{"compound": "freestanding (011)-oriented HfO₂ thin film 8 cation layers thick, cut from the ferroelectric orthorhombic Pca2_1 phase", "system": "polar axis [001], HCl-covered surfaces (3 HCl/37 Å² each)", "method": "one-shot HSE06 on r²SCAN+rVV10 orbitals and geometries", "remark": "this method missed its lab check; it may have no barrier to the lower form; sensitive to the arrangement of H; only metastable; the k-mesh can miss a band edge", "E_vac − E_VBM(bulk) at the positive polar surface [eV]": 8.66, "IE from the bulk valence band edge (P⁻ face) [eV]": 9.24}
{"compound": "a free-standing (-101) film of 8 cation layers cut from monoclinic (P21/c) ZrO2", "system": "with 1 HCl taken up on each face per 35 Å² cell", "method": "one-shot HSE06 on r²SCAN+rVV10 orbitals and geometries", "remark": "this method missed its lab check; sensitive to the arrangement of H; the k-mesh can miss a band edge", "mean bulk-based ionization potential (IP) of the top and bottom surfaces [eV]": 8.88}